Computed values

HSE06 on r2SCAN geometries run on cubic ZnS (F-43m) with I on 3.12% of the S sites (8.0×10²⁰ cm⁻³), periodic array of neutral dopants, at the undoped r2SCAN lattice, no spin-orbit coupling (remark: not checked against measurements; the sampled k-points may miss some valleys) finished: EF relative to the CB edge (undoped host, equal number of excess electrons, jellium countercharge) = 1.058 eV
LAK on r2SCAN+rVV10 geometries run on 2H-MoSe2 (P63/mmc) with a substitutional Re_Mo density of 6.7×10²⁰ cm⁻³ (4.17% of the Mo sublattice), bulk layered crystal, periodic array of neutral dopants, at the undoped r2SCAN+rVV10 lattice, no spin-orbit coupling (remark: not checked against measurements) finished: Fermi energy measured from the bottom of the conduction band for rigid filling of the undoped host bands with as many electrons = 0.130 eV, DOS(EF) of the pristine host under equivalent rigid-band electron doping = 8.2e+21 per eV per cm³
HSE06 on r2SCAN geometries run on P-site-doped AlP (F-43m) with 3.8×10²⁰ Se atoms per cm³ (1.56% of that sublattice), periodic array of neutral dopants, at the undoped r2SCAN lattice, no spin-orbit coupling (remark: not checked against measurements) finished: EF relative to the CB edge (undoped host, equal number of excess electrons, jellium countercharge) = 0.245 eV